Calculated properties

Formula	Case	Method	Remark	Result
Si(100)-(2×1), with one H on each dimer atom	reaction Si-H* + SiMe3(NMe2) → Si-SiMe3* + HNMe2 (SiMe3(NMe2) = (dimethylamino)trimethylsilane), 1.18 nm² cell, gas at 10 Pa	transition-state theory on rev-vdW-DF2//r²SCAN+rVV10	this method missed its lab check on sticking probabilities	Arrhenius activation energy referenced to the adsorbed state at 250 °C 1.29 eV; log10 of the surface reaction rate constant relative to the adsorbed state, k in s⁻¹, T = 250 °C -1.4; log10(k_−1/s⁻¹) for the reverse step at 250 °C 0.7; log10 γ (γ = reaction probability per collision) at 250 °C -15.0
a-Si₃N₄ with 4.3 NH₂/nm² and 4.3 NH/nm²	reaction N-H* + HfCp(OMe)3 → N-Hf(C5H5)(OMe)2* + MeOH (HfCp(OMe)3 = (cyclopentadienyl)trimethoxohafnium) at a full inhibitor layer of acetic acid (bound by AcOH + NH2* → C2H3O2* + NH3; 4.3 per nm²), supercell area 1.16 nm², p_gas = 10 Pa	transition-state theory on HSE06-D3(BJ)//r²SCAN+rVV10	not checked against measurements; its edge-sharing tetrahedra may be unusually reactive; one patch of a glass that a learned potential made; the slab has a lower form; with estimated vibrations	Arrhenius activation energy referenced to the adsorbed state at 250 °C 1.48 eV; log10 of the surface reaction rate constant relative to the adsorbed state, k in s⁻¹, T = 250 °C -1.2; log10(k_−1/s⁻¹) for the reverse step at 250 °C 10.0; log10 γ (γ = reaction probability per collision) at 250 °C -18.8
clean Mo(110)	reaction OctPO3H2 → C8H18O3P* + H* (by O-H scission; OctPO3H2 = octylphosphonic acid), supercell area 1.54 nm², p_gas = 10 Pa	transition-state theory on r²SCAN+rVV10	this method missed its lab check on sticking probabilities; crowded by its periodic images	Arrhenius activation energy referenced to the adsorbed state at 250 °C 0.01 eV; lg(A/s⁻¹) for the forward reaction of the adsorbed reactant, T = 250 °C 12.9; log10 of the surface reaction rate constant relative to the adsorbed state, k in s⁻¹, T = 250 °C 12.7; log10(k_−1/s⁻¹) for the reverse step at 250 °C -4.5; log10 γ (γ = reaction probability per collision) at 250 °C 0.0
model SiOCH: methylated a-SiO₂, 2.8 Si-CH₃ nm⁻², 1.4 OH nm⁻²	reaction O-H* + SiH3(NSi2H6) → O-SiH3* + disilazane, supercell area 1.45 nm², p_gas = 10 Pa	transition-state theory on HSE06-D3(BJ)//r²SCAN+rVV10	r2SCAN+rVV10 missed its lab check on sticking probabilities; one patch of a glass that a learned potential made; the slab may have a lower form	Arrhenius activation energy referenced to the adsorbed state at 250 °C 0.97 eV; log10 of the surface reaction rate constant relative to the adsorbed state, k in s⁻¹, T = 250 °C 1.9; log10(k_−1/s⁻¹) for the reverse step at 250 °C -1.7; log10 γ (γ = reaction probability per collision) at 250 °C -8.8
a-Al₂O₃ with an OH site density of 7.2 sites/nm²	reaction O-H* + SiH3(nBu) → O-SiH2(nBu)* + H2 (SiH3(nBu) = butylsilane), supercell area 1.11 nm², p_gas = 10 Pa	transition-state theory on optB88-vdW//r²SCAN+rVV10	r2SCAN+rVV10 missed its lab check on sticking probabilities; a higher saddle may lie on the way; includes a surface proton's move; one patch of a glass that a learned potential made; the slab has a lower form	Arrhenius activation energy referenced to the adsorbed state at 250 °C 0.90 eV; log10 of the surface reaction rate constant relative to the adsorbed state, k in s⁻¹, T = 250 °C 2.3
clean W(110)	reaction Si(nPr)(OMe)3 → C6H15O3Si* + H* (by C-H scission; Si(nPr)(OMe)3 = trimethoxy(propyl)silane), supercell area 1.13 nm², p_gas = 10 Pa	transition-state theory on optB88-vdW//r²SCAN+rVV10	r2SCAN+rVV10 missed its lab check on sticking probabilities; the adsorbed molecule has a nearly broken bond; with estimated vibrations	Arrhenius activation energy referenced to the adsorbed state at 250 °C 0.51 eV; log10 of the surface reaction rate constant relative to the adsorbed state, k in s⁻¹, T = 250 °C 8.7
clean Ru(0001)	reaction NH3 → NH2* + H*, supercell area 1.01 nm², p_gas = 10 Pa	transition-state theory on optB88-vdW//r²SCAN+rVV10	r2SCAN+rVV10 missed its lab check on sticking probabilities	Arrhenius activation energy referenced to the adsorbed state at 250 °C 1.09 eV; log10 of the surface reaction rate constant relative to the adsorbed state, k in s⁻¹, T = 250 °C 1.7; log10(k_−1/s⁻¹) for the reverse step at 250 °C 0.5; log10 γ (γ = reaction probability per collision) at 250 °C -3.8
bare TiN(100)	reaction Ru(chd)(CO)3 → Ru(chd)(CO)2* + CO* (Ru(chd)(CO)3 = tricarbonyl(1,3-cyclohexadiene)ruthenium) at a full inhibitor layer of acetic acid (bound by AcOH → C2H3O2* + ½ H2; 5.6 per nm²), 1.78 nm² cell, gas at 10 Pa	transition-state theory on optB88-vdW//r²SCAN+rVV10	not checked against measurements; from a constrained structure, not a true saddle; its electronic state is in doubt; with estimated vibrations	Arrhenius activation energy referenced to the adsorbed state at 250 °C 3.55 eV; log10 of the surface reaction rate constant relative to the adsorbed state, k in s⁻¹, T = 250 °C -22.8
clean Cu(111)	reaction Hf(OiPr)4 → Hf(OiPr)3* + OiPr* (Hf(OiPr)4 = tetraisopropoxohafnium) at a full inhibitor layer of acetylacetone (enol) (bound by Hacac → C5H7O2* + ½ H2; 2.7 per nm²), less one molecule per cell,, supercell area 1.48 nm², p_gas = 10 Pa	transition-state theory on rev-vdW-DF2//r²SCAN+rVV10	not checked against measurements; from a constrained structure, not a true saddle; the inhibitors move aside, over an unknown barrier; with estimated vibrations	Arrhenius activation energy referenced to the adsorbed state at 250 °C 0.89 eV; log10 of the surface reaction rate constant relative to the adsorbed state, k in s⁻¹, T = 250 °C 4.5; log10 of the gross forward rate per site in s⁻¹ at 250 °C, not corrected for the reverse reaction -6.1
wurtzite CoO(0001) with 5.7 bridging OH per nm² (a model of native cobalt oxide)	reaction O-H* + HfCl4 → O-HfCl3* + HCl at a full inhibitor layer of butanethiol (bound by BuSH + OH* → C4H9S* + H2O; 5.7 per nm²), less one molecule per cell,, supercell area 1.40 nm², p_gas = 10 Pa	transition-state theory on r²SCAN+rVV10	not checked against measurements; from a constrained structure, not a true saddle; the top may be a constrained point on the way into the layer; with estimated vibrations	Arrhenius activation energy referenced to the adsorbed state at 250 °C 1.21 eV; lg(A/s⁻¹) for the forward reaction of the adsorbed reactant, T = 250 °C 12.3; log10 of the surface reaction rate constant relative to the adsorbed state, k in s⁻¹, T = 250 °C 0.7; log10 γ (γ = reaction probability per collision) at 250 °C -7.1
amorphous HfO2 with 6.7 OH per nm²	reaction [C2H5O]* + MoO2Cl2 → Cl* + [C2H5O]MoO2Cl at a full inhibitor layer of ethanol (bound by EtOH + OH* → C2H5O* + H2O; 5.9 per nm²), 1.19 nm² cell, gas at 10 Pa	transition-state theory on optB88-vdW//r²SCAN+rVV10	not checked against measurements; from a constrained structure, not a true saddle; one patch of a glass that a learned potential made; the constraint may raise the top; with estimated vibrations	Arrhenius activation energy referenced to the adsorbed state at 400 °C 0.47 eV; log10 of the surface reaction rate constant relative to the adsorbed state, k in s⁻¹, T = 400 °C 8.2; log10 γ (γ = reaction probability per collision) at 400 °C -4.1
hydroxylated monoclinic ZrO₂(-111) facet bearing 4.5 bridging OH groups per square nanometer	reaction O-H* + Ru(tmm)(CO)3 → O-Ru(CO)3(tmm·H)* (Ru(tmm)(CO)3 = tricarbonyl(trimethylenemethane)ruthenium) at a full inhibitor layer of 3-hexyne (bound by hexyne + H* → C6H11*; 3.0 per nm²), supercell area 1.33 nm², p_gas = 10 Pa	transition-state theory on HSE06-D3(BJ)//r²SCAN+rVV10	not checked against measurements; a higher saddle may lie on the way; with estimated vibrations	Arrhenius activation energy referenced to the adsorbed state at 250 °C 3.59 eV; log10 of the surface reaction rate constant relative to the adsorbed state, k in s⁻¹, T = 250 °C -21.4; log10(k_−1/s⁻¹) for the reverse step at 250 °C 6.5; log10 of the gross forward rate per site in s⁻¹ at 250 °C, not corrected for the reverse reaction -31.7
bare C54-TiSi2(001)	reaction [C4H10O3P]H* + Hf(NMe2)4 → [C4H10O3P]Hf(NMe2)3* + HNMe2 (Hf(NMe2)4 = tetrakis(dimethylamido)hafnium) at a full inhibitor layer of butylphosphonic acid (bound by BuPO3H2 → PC4H10O3* + H*; 3.8 per nm²), 1.57 nm² cell, gas at 10 Pa	transition-state theory on rev-vdW-DF2//r²SCAN+rVV10	not checked against measurements; from a constrained structure, not a true saddle; other bonds change too; the slab has a lower form; the top may be a constrained point on the way into the layer; with estimated vibrations	Arrhenius activation energy referenced to the adsorbed state at 250 °C 0.35 eV; log10 of the surface reaction rate constant relative to the adsorbed state, k in s⁻¹, T = 250 °C 5.2; log10(k_−1/s⁻¹) for the reverse step at 250 °C 7.7; log10 γ (γ = reaction probability per collision) at 250 °C -8.0
a-Ta₂O₅ with an OH site density of 4.7 sites/nm²	reaction C3H9OSi* + H2O → C3H10OSi + OH* at a full inhibitor layer of (dimethylamino)trimethylsilane (bound by SiMe3(NMe2) + H* → SiC3H9* + C2H7N; 3.9 per nm²), supercell area 1.27 nm², p_gas = 10 Pa	transition-state theory on rev-vdW-DF2//r²SCAN+rVV10	r2SCAN+rVV10 missed its lab check on layers' densities and losses; one patch of a glass that a learned potential made; the slab has a lower form	Arrhenius activation energy referenced to the adsorbed state at 250 °C 0.72 eV; log10 of the surface reaction rate constant relative to the adsorbed state, k in s⁻¹, T = 250 °C 6.4; log10(k_−1/s⁻¹) for the reverse step at 250 °C 9.1; Arrhenius-form activation energy for release of the gaseous product from the surface at 250 °C 0.74 eV; log10[k_des(product) (s⁻¹)] at 250 °C 12.5; log10 γ (γ = reaction probability per collision) at 250 °C -4.7
clean Pt(111)	reaction HfCl4 → HfCl3* + Cl*, supercell area 1.07 nm², p_gas = 10 Pa	transition-state theory on rev-vdW-DF2//r²SCAN+rVV10	this method missed its lab check on sticking probabilities; its electronic state is in doubt	Arrhenius activation energy referenced to the adsorbed state at 250 °C 0.29 eV; log10 of the surface reaction rate constant relative to the adsorbed state, k in s⁻¹, T = 250 °C 10.2; log10(k_−1/s⁻¹) for the reverse step at 250 °C 9.7; log10 of the gross forward rate per site in s⁻¹ at 250 °C, not corrected for the reverse reaction 4.1
amorphous Si₂N₂O (1.7 NH₂/nm², 3.4 OH/nm², 3.4 NH/nm²)	reaction AsH3 → AsH2* + H* (with the H going to the surface's N or O, opening one of the surface's Si-N bonds), supercell area 1.18 nm², p_gas = 10 Pa	transition-state theory on r²SCAN+rVV10	this method missed its lab check on sticking probabilities; its edge-sharing tetrahedra may be unusually reactive; one patch of a glass that a learned potential made; the slab has a lower form	Arrhenius activation energy referenced to the adsorbed state at 250 °C 1.82 eV; lg(A/s⁻¹) for the forward reaction of the adsorbed reactant, T = 250 °C 11.4; log10 of the surface reaction rate constant relative to the adsorbed state, k in s⁻¹, T = 250 °C -6.1; log10(k_−1/s⁻¹) for the reverse step at 250 °C -2.5; log10 of the gross forward rate per site in s⁻¹ at 250 °C, not corrected for the reverse reaction -14.4
H-passivated 4H-SiC(0001) with one H atom per top-layer Si	reaction Si-H* + HfCl4 → Si-Cl* + HfHCl3, supercell area 0.98 nm², p_gas = 10 Pa	transition-state theory on ωB97M-V//r²SCAN+rVV10	r2SCAN+rVV10 missed its lab check on sticking probabilities; on the hexagonally stacked one of this polytype's two terraces	Arrhenius activation energy referenced to the adsorbed state at 250 °C 1.58 eV; log10 of the surface reaction rate constant relative to the adsorbed state, k in s⁻¹, T = 250 °C -3.5; log10 γ (γ = reaction probability per collision) at 250 °C -16.8
native copper oxide modeled as Cu₂O(100) with 5.6 bridging OH nm⁻²	reaction OH* + aniline → NHPh* + H2O, supercell area 1.43 nm², p_gas = 10 Pa	transition-state theory on r²SCAN+rVV10	this method missed its lab check on sticking probabilities	Arrhenius activation energy referenced to the adsorbed state at 250 °C 0.52 eV; lg(A/s⁻¹) for the forward reaction of the adsorbed reactant, T = 250 °C 12.3; log10 of the surface reaction rate constant relative to the adsorbed state, k in s⁻¹, T = 250 °C 7.3; log10(k_−1/s⁻¹) for the reverse step at 250 °C 6.5; log10 γ (γ = reaction probability per collision) at 250 °C -2.4